1. Rh₂Ni (space group Pmmn), (001) surface, thickness t = 15.5 Å: MACE-MPA-0 (machine-learned potential) surface energy 2.34 J m-2
2. Ti8AlSb2 (space group C2/m), (110) surface, 11.8 Å film: HISS (remark: doubtful: it includes the strain energy of another functional's geometry) surface energy 1.97 J m-2